{"formula": "LiCu2AgO4", "sg": "No. 25", "xc": "SevenNet-l3i5 (machine-learned potential)", "remark": "doubtful: the cell and its end members may not have kept one structure", "ΔE_mix vs. Pmmm Cu3AgO4 and Pmmm Li3AgO4 [meV per atom]": -81.81}
{"formula": "Li2CuAgO4", "sg": "No. 25", "xc": "rSCAN", "remark": "doubtful: it includes the strain energy of another functional's geometry", "ΔE_mix vs. Pmmm Cu3AgO4 and Pmmm Li3AgO4 [meV per atom]": -51.31}